Calculations on migration of the Ca interstitial in monoclinic InGaZnO4 (indium gallium zinc oxide) in P2/m (with its cations ordered, path: the lowest for long-range travel along one line, charge +2) with DFT (PBEsol) (remark: a rival form or path lies close; not checked against measurements) yield a lowest eigenvalue of the saddle-point elastic dipole tensor relative to the orientation-averaged ground state (positive for lattice expansion) of -1.5 eV, an intermediate principal value of the saddle-point elastic dipole tensor relative to the orientation-averaged ground state (positive = expansive) of 1.0 eV and a highest principal value of the activation elastic dipole tensor (saddle point minus orientation-averaged ground state, positive for expansion) of 1.5 eV.